isolated Au adatom on strained Pt(111) (in-plane εxx = εyy = −1.5%)
functional: r2SCAN+rVV10
remark: the program warned about an electronic state
distance to the nearest Pt atom (at the easiest hop's saddle): 2.60 Å
height above the clean surface's outermost atom (at the easiest hop's saddle): 2.12 Å
Bader charge (at the easiest hop's saddle): 0.04 e
magnitude of its Hirshfeld spin moment (at the easiest hop's saddle): 0.00 μB